Calculated properties

Within DFT (LDA), CsCO (space group No. 139) is found to have a computed band gap of 2.11 eV.
Within rMS-RPBEl, Fe$_2$La$_2$P$_2$N (space group No. 12) is found to have a computed band gap of 0.00 eV.
CaZrO3 (space group I4/mcm) was studied in DFT-HSE06, where its computed band gap equals 5.42 eV.
Within r2SCAN+D3(BJ), Sn$_3$SiS$_4$Te$_4$ (space group No. 1) (remark: doubtful: two programs disagree under rev-vdW-DF2) is found to have a computed band gap of 1.35 eV.
Within HSE12s, the (110) In$_5$Y$_4$Sr surface (space group No. 123) (10.6 Å film) is found to have a computed band gap of 0.00 eV.
A (10-10) film of AuCu5 (about 12 Å thick ({11-20} on the underlying hexagonal axes)) was studied in DFT-HSE06, where its computed band gap equals 0.00 eV.
W$_3$UN$_8$ (space group No. 221) was studied in HISS, where its computed band gap equals 0.00 eV.
Within PBE0, scheelite-type WBaO$_4$ is found to have a computed band gap of 7.05 eV.